Calculated properties

AgScTe₂ (space group P3m1, trigonal); r2SCAN+rVV10; net spin moment 0.0 Bohr magnetons per atom
YInO₃ (space group R3̄, rhombohedral); HSE06+D3; net spin moment 0.0 Bohr magnetons per atom
WMo₂Tc₃Al (space group P4/mmm, tetragonal), (1 0 7) facet; r2SCAN meta-GGA; E_surf 2.9 J m⁻²
BiNiO3 (space group P-1); r2SCAN+U; ΔH_f -1.2 eV per atom
YMg₃As₃ (space group R3̄, rhombohedral); r2SCAN with the gap of HSE06, with independent particles; largest principal refractive index at 1310 nm 3.15
ZnGa₂SnP₄ (space group I4̄, tetragonal), (1 0 0) facet; r2SCAN meta-GGA; E_surf 1.1 J m⁻²
Cs₂HgSiTe₄ (space group C2/c, monoclinic); r2SCAN+rVV10; mass per unit volume 5.16 g/cm^3; E_hull (compound itself excluded from the hull) -4 meV/atom; cohesive energy 2.83 eV per atom
Ag₂InAlO₄ (space group P3̄m1, trigonal); r2SCAN meta-GGA; net spin moment 0.0 Bohr magnetons per atom
MgIn₂N₂ (space group R3̄m, rhombohedral); r2SCAN+rVV10; net spin moment 0.0 Bohr magnetons per atom
V₅C₄ (space group I4/m, tetragonal); DFT (PBEsol); ΔH_f -0.6 eV per atom
Ba₂BiHfO₆ (space group Fm3̄m, cubic); r2SCAN meta-GGA; mass per unit volume 8.02 g/cm^3; E_hull (compound itself excluded from the hull) 69 meV/atom; cohesive energy 5.73 eV per atom; total density of states (TDOS) at E_F 0.23 per eV per atom
Zn₅GeAs₂S₄ (space group P4̄m2, tetragonal); r2SCAN meta-GGA; compression modulus 75 GPa
Li3Pd4Be16Al (space group I-42m); r2SCAN meta-GGA; ΔH_f -0.3 eV per atom
SiS2 (space group P42/mcm), wavelength: 248, thickness: 2000, diameter: 50, bias: 3, gap: HSE06, bands: semilocal, shift: 0.05; HSE06, with a shift set by hand (remark: with an input set by hand); calculated band gap energy E_g of the photodiode material 4.26 eV
Sb₂SiO₅ (space group C2/c, monoclinic); r2SCAN+rVV10 with the gap of HSE06, with independent particles; film extinction coefficient at 193 nm 0.85; film refractive index at 193 nm 2.47
BaMgAsH (space group P4/nmm, tetragonal), temperature: 300; HSE06 hybrid DFT; κ_L,c (300 K, BTE, HSE06) 2.62 W/(m·K)
Li₂Ag₄Te₃ (space group P2₁/c, monoclinic), (1 0 2̄) facet; r2SCAN+D4; E_surf 0.3 J m⁻²
2H-MoSe₂; optB86b-vdW; mass per unit volume 6.85 g/cm^3; E_hull (compound itself excluded from the hull) -267 meV/atom; vs experiment: density = 6.9 g/cm³
HfO₂ (space group Pbca, orthorhombic), window: 120 400; r2SCAN meta-GGA; differential Raman cross-section per unit volume of the most intense peak between 120 and 400 cm⁻¹ 18.0 10⁻⁹ per cm and steradian; total Raman scattering efficiency in the 120–400 cm⁻¹ range (excluding LO modes) 136.9 10⁻⁹ per cm and steradian; area of the most intense Raman band in the 120–400 cm⁻¹ range as a percentage of the full-spectrum area 4 %; ω_max(Γ) without LO-TO splitting 797 1/cm; vs experiment: HfO2 (monoclinic, P21/c): highest zone-centre phonon = 774 cm⁻¹ (highest Raman-active mode, Raman spectroscopy)
Tb₃Al (space group P6₃/mmc, hexagonal); anisotropic Eliashberg theory in r2SCAN; Tc within anisotropic Migdal-Eliashberg theory at the r2SCAN level 4.7 K
Ca₂PtInGaAs₃ (space group P6̄m2, hexagonal); r2SCAN+rVV10; modulus of rigidity (G) 33 GPa; Young modulus 85 GPa
Si3As4 (space group P21/m); r2SCAN meta-GGA; ΔH_f -0.1 eV per atom
Sr₂TiMoO₆ (space group Fm3̄m, cubic); r2SCAN meta-GGA; ΔH_f -3.0 eV per atom
GaAl₃As₄ (space group P4̄3m, cubic); r2SCAN meta-GGA; mean atomic volume 23 Å³/atom